With PET-OMAD-S (machine-learned potential), we obtain for HgCd$_2$S$_2$Se (No. 160) (lattice fixed to that of HgMg$_2$S$_2$Se) (remark: without LO-TO splitting) a maximum zone-center phonon frequency (no LO-TO splitting) of 300 cm⁻¹. With PET-MAD-S 1.6+D3(BJ) (machine-learned potential), we obtain for BAl$_4$As$_4$Sb (No. 44) (remark: without LO-TO splitting) a maximum zone-center phonon frequency (no LO-TO splitting) of 568 cm⁻¹.